Calculated properties

chalcopyrite CuGaSe<sub>2</sub>, (110) surface plane, 10.0 Å film by PET-OMat-S (machine-learned potential) => surface energy 0.32 J/m²
LaTh3Zn2 (Fmm2), (110) surface, 4.8 Å film by GGA-PBEsol => surface energy 1.16 J/m²
cubic NiO (Fm-3m), (110) surface plane, 5.8 Å film by GGA-PBEsol (remark: not the ground state) => surface energy 1.02 J/m²
hexagonal NaSnP (P6<sub>3</sub>mc), (11-20) surface plane, 5.8 Å film by PET-MAD-S 1.6 (machine-learned potential) => surface energy 0.65 J/m²
trigonal Mg<sub>3</sub>SSe<sub>2</sub> (P3m1), (11-20) surface plane, 4.2 Å film by PET-OMAD-S (machine-learned potential) => surface energy 0.43 J/m²
Cu3Au-type TaIr<sub>3</sub>, (111) surface plane, 9.1 Å film by MACE-MPA-0 (machine-learned potential) => surface energy 2.65 J/m²
rhombohedral Ag<sub>3</sub>AuS<sub>2</sub> (R32), (0001) surface plane, 11.0 Å film by PBE+D3 (remark: doubtful: it includes the strain energy of another functional's geometry) => surface energy 0.95 J/m²
CdZnO2 (Pmn21), (010) surface, 6.1 Å film by GGA-PBE (remark: doubtful: it includes the strain energy of another functional's geometry) => surface energy 1.91 J/m²
orthorhombic CsAuO (Cmcm), (100) surface plane, 8.7 Å film by r²SCAN => surface energy 0.26 J/m²
Pd, (001) surface plane, 11.6 Å film by PET-OMAD-S (machine-learned potential) => surface energy 1.77 J/m²; vs experimental value: Pd (fcc, Fm-3m): mean surface energy = 2.1 J/m²
cubic Li<sub>2</sub>O (Fm-3m), (110) surface plane, 4.9 Å film by PW91 (remark: doubtful: it includes the strain energy of another functional's geometry) => surface energy 0.95 J/m²
trigonal ordered In<sub>0.5</sub>Ga<sub>0.5</sub>Sb (P3m1), (11-20) surface plane, 9.1 Å film by PBEsol+D3(BJ) (remark: doubtful: it includes the strain energy of another functional's geometry) => surface energy 0.60 J/m²
MgZnO2 (P3m1), (11-20) surface, 9.8 Å film by GGA-PBEsol => surface energy 1.23 J/m²
tetragonal PbBi (P4/mmm), (110) surface plane, 10.0 Å film by GGA-PBEsol (remark: doubtful: it includes the strain energy of another functional's geometry) => surface energy 0.48 J/m²
orthorhombic TiIrSi<sub>2</sub> (Pmc2<sub>1</sub>), (010) surface plane, 14.0 Å film by GGA-PBE => surface energy 1.52 J/m²
orthorhombic TiAl<sub>2</sub> (Cmmm), (010) surface plane, 12.1 Å film by WC (remark: doubtful: it includes the strain energy of another functional's geometry) => surface energy 1.71 J/m²
HfSiO4 (Cmmm), (010) surface, 13.0 Å film by revPBE (remark: doubtful: it includes the strain energy of another functional's geometry) => surface energy 0.93 J/m²
AgCuS (Pnma), (010) surface, 4.0 Å film by GGA-PBEsol => surface energy 0.37 J/m²
rhombohedral ordered Cd<sub>0.8</sub>Hg<sub>0.2</sub>S (R3m), (11-20) surface plane, 8.3 Å film by r²SCAN => surface energy 0.40 J/m²
tetragonal CuCoAl<sub>2</sub> (P4/mmm), (110) surface plane, 4.0 Å film by RPBE (remark: doubtful: it includes the strain energy of another functional's geometry) => surface energy 1.37 J/m²
tetragonal Fe<sub>2</sub>As (P4/nmm), (001) surface plane, 17.3 Å film by GGA-PBEsol => surface energy 1.06 J/m²
monoclinic InGaO<sub>3</sub> (C2/m), (001) surface plane, 5.9 Å film by GGA-PBEsol => surface energy 1.23 J/m²
tetragonal CdIn<sub>2</sub>Se<sub>4</sub> (I-42m), (101) surface plane, 5.3 Å film by GGA-PBEsol (remark: doubtful: it includes the strain energy of another functional's geometry) => surface energy 0.47 J/m²
tetragonal ordered NaCl<sub>0.2</sub>Br<sub>0.8</sub> (I4/mmm), (100) surface plane, 6.3 Å film by GGA-PBE => surface energy 0.28 J/m²
rhombohedral SnCdTe<sub>2</sub> (R-3m), (11-20) surface plane, 4.4 Å film by GGA-PBEsol => surface energy 0.22 J/m²
rhombohedral ordered W<sub>0.75</sub>Mo<sub>0.25</sub> (R-3m), (0001) surface plane, 4.6 Å film by GGA-PBE => surface energy 3.37 J/m²
orthorhombic ordered Mg<sub>0.5</sub>Zn<sub>0.5</sub>Te (Pmn2<sub>1</sub>), (100) surface plane, 8.9 Å film by PW91 => surface energy 0.27 J/m²
AlAs, (110) surface plane, 16.1 Å film by WC (remark: doubtful: it includes the strain energy of another functional's geometry) => surface energy 0.81 J/m²
Al2Se3 (Cc), (010) surface, 6.7 Å film by SCAN (remark: doubtful: it includes the strain energy of another functional's geometry) => surface energy 0.12 J/m²
monoclinic LaBO<sub>3</sub>, (010) surface plane, 10.3 Å film by LDA (remark: doubtful: it includes the strain energy of another functional's geometry) => surface energy 1.20 J/m²
nantokite (CuCl), (110) surface plane, 9.4 Å film by GGA-PBEsol => surface energy 0.02 J/m²
triclinic Na<sub>2</sub>LiNi<sub>3</sub>O<sub>6</sub> (P-1), (001) surface plane, 6.2 Å film by PET-OMat-S (machine-learned potential) => surface energy 0.52 J/m²